Calculated properties

1. Ag3CoBr2Cl6 in P-1, no. 2: r2SCAN+U magnetisation 0.15 T, spin polarisation at Fermi level 16 %